Q: What does MACE-MPA-0 (machine-learned potential) give for DyAgCu3Au (R3m)?
A: The shear modulus (VRH average) is 37.14 GPa, the aggregate Young's modulus Y (VRH) is 99.34 GPa, the C11 is 155.9 GPa, the C12 is 78.08 GPa, the C13 is 74.95 GPa and the C33 is 148.6 GPa.

Task: estimate the GGA-PBEsol result for K2NbVS4 (P-6m2).
Answer: shear modulus (VRH average) 50.22 GPa, aggregate Young's modulus Y (VRH) 123.7 GPa, C11 143.2 GPa, C12 48.91 GPa and C13 33.74 GPa

Task: estimate the SevenNet-0 (machine-learned potential) result for Mg2ScCrO6 (C2/m).
Answer: shear modulus (VRH average) 62.05 GPa, aggregate Young's modulus Y (VRH) 163.6 GPa, VRH Poisson's ratio 0.318, polycrystalline longitudinal sound velocity 7.884 km s⁻¹, speed of sound (shear waves, polycrystal) 4.073 km s⁻¹ and Debye temperature from elastic constants 615.6 K

Task: estimate the PET-OMat-S (machine-learned potential) result for BaSi7P10 (P1).
Answer: shear modulus (VRH average) 36.65 GPa, aggregate Young's modulus Y (VRH) 88.70 GPa, VRH Poisson's ratio 0.210, polycrystalline longitudinal sound velocity 5.911 km s⁻¹, speed of sound (shear waves, polycrystal) 3.582 km s⁻¹ and Debye temperature from elastic constants 428.6 K

Task: estimate the MACE-MPA-0 (machine-learned potential) result for YNbSe4 (C2/c).
Answer: shear modulus (VRH average) 9.23 GPa, aggregate Young's modulus Y (VRH) 26.01 GPa, VRH Poisson's ratio 0.409, polycrystalline longitudinal sound velocity 3.317 km s⁻¹, speed of sound (shear waves, polycrystal) 1.300 km s⁻¹ and Debye temperature from elastic constants 149.6 K

Task: estimate the MACE-MPA-0 (machine-learned potential) result for LiAgIn2Se4 (I-4).
Answer: shear modulus (VRH average) 12.89 GPa, aggregate Young's modulus Y (VRH) 34.28 GPa, C11 43.70 GPa, C12 27.42 GPa, C13 29.40 GPa and C33 42.38 GPa

Experiment gives Pd (Fm-3m) a Young's modulus of 113 GPa (291 K). Experiment gives Pd (fcc, Fm-3m) a shear modulus of 48 GPa (293 K).
Task: estimate the MEAM (force field) result for dhcp palladium.
Answer: shear modulus (VRH average) 51.72 GPa, aggregate Young's modulus Y (VRH) 142.6 GPa, C11 277.0 GPa, C12 170.7 GPa, C13 144.0 GPa and C33 289.5 GPa

Q: What does SevenNet-0 (machine-learned potential) give for LiLa2NbO6 (P21/c)?
A: The shear modulus (VRH average) is 45.11 GPa, the aggregate Young's modulus Y (VRH) is 116.8 GPa, the VRH Poisson's ratio is 0.295, the polycrystalline longitudinal sound velocity is 5.123 km s⁻¹, the speed of sound (shear waves, polycrystal) is 2.764 km s⁻¹ and the Debye temperature from elastic constants is 387.5 K.